| Crystal | System | Functional | Remark | IR intensity per cell with the field normal to the surface [km/mol] |
|---|---|---|---|---|
| a-InGaZnO<sub>4</sub> with 6.9 surface OH sites per nm² | band of the Ga-O stretch of OH bonded to Ga (the lower in wavenumber of 2 such; one mode per cell) at the reacting site before the step O-H* + O-ZnEt* → (O)2Zn* + C2H6 (earlier: ZnEt2 binds at O-H and loses Et as C2H6), 1.2 nm² per periodic cell | rev-vdW-DF2 | not checked against measurements; one small patch, and a learned potential made the glass | 7.8 |
| α-cristobalite SiO2(101) with 4.9 single silanols per nm² | band of the bend of OH bonded to Si (mixed with the Si-O stretch of OH bonded to Si; motion of the slab's own bonds; 3 modes per cell) at the reacting site after the step O-H* + HfBr4 → O-HfBr3* + HBr, 1.6 nm² cell | r2SCAN+rVV10 | not checked against measurements; the product may have lower forms; less sure, as it couples to atoms that were held | 160 |
| β-Si3N4(0001) with 6.0 NH2 and 6.0 NH per nm² | band of the antisymmetric Mo-Cl stretch of Cl bonded to Mo (mixed with the skeletal bend at Mo bonded to four Cl and N; one mode per cell) at the reacting site before the step N-MoCl4* + NH3 → N-MoCl3(NH2)* + HCl (earlier: MoCl5 binds at N-H and loses Cl as HCl; one surface proton had also moved), 1.5 nm² cell | r2SCAN+rVV10 | not checked against measurements; less sure, as it couples to atoms that were held | 0.9 |
| pristine Si(100) in the p(2×2) asymmetric-dimer structure | band of the Hf-N stretch of N bonded to two C and Hf (mixed with the rock of CH3 bonded to N; symmetric N-C stretch of CH3 bonded to N; the higher in wavenumber of 2 such; one mode per cell) at the reacting site after the step HfCp(NMe2)3 → Hf(C5H5)(NMe2)2* + NMe2*, 1.2 nm² per periodic cell | rev-vdW-DF2 | not checked against measurements; the product may have lower forms | 2.2 |